Q: What does r2SCAN+rVV10 give for magnesium- and vanadium-codoped wurtzite AlN, with 4.17% and 2.08% of cation sites occupied, respectively (zero pressure, one Al45Mg2VN48 SQS)?
A: The ECN of N is 3.9 and the mean bond length of nitrogen atoms is 1.891 Å.